Crystal	Symmetry	Functional	Remark	Second-order elastic constant C11 [GPa]	Second-order elastic constant C12 [GPa]	Second-order elastic constant C44 [GPa]
dilithium selenide	Pn-3m, cubic	hybrid DFT (HSE06)	doubtful: the cell is unstable against strain in DFT	18.04	22.03	5.96